Within r²SCAN, InZn2Ti2 (Cmmm, no. 65) (remark: the magnetic order is undecided) is found to have a maximum local magnetic moment of 0.47 μ_B, a μ_0M_s of 0.00 T, a Fermi-level spin polarization magnitude of 0.00 % and an energy of the lowest non-ferromagnetic order relative to the ferromagnetic state of -2 meV per magnetic atom.
AlGaAg2Te4 (I-4, no. 82) was studied in r2SCAN+rVV10, where its magnetization M equals 0.00 μB per atom.
Hf16TmBa15O48 (Cm, no. 8) was studied in r2SCAN0, where its atomic volume equals 14.3 Å^3/atom.
Within G0W0 with spin-orbit coupling, In2Ca2S5 (P-3m1, no. 164) is found to have a theoretical band gap Eg of 2.19 eV.
Within r²SCAN, TaHf2C3 (C2/m, no. 12) is found to have a compression modulus of 278 GPa.
In2Cu2Se3S (C2, no. 5) was studied in HSE06+D3, where its atomic volume equals 22.9 Å^3/atom.
The (111) surface plane of L12 zirconium trialuminide (sites: 1) was studied in RPA, on RPBE's structures, where its adsorption energy ΔE_ads of F at the random-phase approximation (RPA) level equals -1.06 eV.
Within derived from HSE06, and from the study of self-trapping (r2SCAN+rVV10, with the carrier's self-interaction removed), with any spin-orbit correction, lithium hydrosulfide (Pcca, no. 54) is found to have a theoretical Eg (incl. any SOC shift) − STH level depth of 2.85 eV.